| Formula | Space group | Method | Result |
|---|---|---|---|
| ordered RbHg₀.₅Cd₀.₅F₃ | Fm-3m | r2SCAN | mean Bader charge (Rb) 0.92 e; mean Bader charge (Hg) 1.32 e; mean Bader charge (Cd) 1.50 e; mean Bader charge (F) -0.77 e |
| K2Hg2PtCl8 | C2/m | r2SCAN+rVV10 | mean Bader charge (K) 0.88 e; mean Bader charge (Hg) 0.90 e; mean Bader charge (Pt) 0.58 e; mean Bader charge (Cl) -0.52 e |